Simulation summary

compound; space group; theory; formation energy [eV/atom]
hexagonal RbSnIO6; No. 182; r2SCAN; -1.15
orthorhombic potassium yttrium copper sulfide (KY2CuS4); No. 63; r2SCAN; -1.93